DFT results

Dy3Sc2S7 [#12] by r2SCAN meta-GGA -> mass per unit volume 5.24 g cm⁻³, ΔE vs. competing phases 10 meV per atom, electronic density of states at the Fermi level N(E_F) 0.11 per eV per atom
ErMn2O5 [Pbam] by r2SCAN meta-GGA -> E_form -2.76 eV/atom
LiIrCu [#12] by r2SCAN meta-GGA -> E_form -0.14 eV/atom
W7Mo [#166] by r2SCAN meta-GGA -> surface energy of the most stable facet and termination 3.11 J/m², work function Φ for the most stable facet and termination 4.55 eV
CrB-type HfAl [Cmcm], (111) surface by r2SCAN meta-GGA -> WF 4.27 eV
AgPtO2 [#10] by r2SCAN (on a learned potential's structures, which DFT didn't relax again where its forces were small, with any size correction from that potential's own relaxations) -> copper interstitial migration energy along the most favorable pathway 0.304 eV
AgCuZnSnTe4 [#82] by r2SCAN meta-GGA -> G-modulus 19 GPa, Young's modulus (Y) 51 GPa
epsilon-vanadyl phosphate(010) surface [#9], slab: large by the study of adsorption in HSE06+D4 (starting from r2SCAN's structures) -> E_ads of H2O (HSE06+D4) -1.82 eV
TlMo3Te3(12-30) surface [#176] by r2SCAN+rVV10 -> surface energy per unit area 0.32 J/m²
InWO4 [Cmmm] by r2SCAN+U (on a learned potential's structures, which DFT didn't relax again where its forces were small, with any size correction from that potential's own relaxations) -> activation barrier for interstitial hydrogen migration in three dimensions 1.26 eV
GaTeCl [#58], scheme: MBD-FI, parts: layers by HSE06+TS (on r2SCAN+rVV10's structures) -> exfoliation energy from HSE06 with the Tkatchenko–Scheffler correction 13.7 meV/Å²
LuScRu2 [#225] by DFT (PBEsol) -> E_form -0.42 eV/atom